Calculated properties

NiAuSn8Sb10 (Cmmm, no. 65); r2SCAN+rVV10 (remark: doubtful: it includes the strain energy of another functional's geometry); energy of mixing from AuSn4Sb5 and NiSn4Sb5 in the I4/mmm structure: 2.539 meV/atom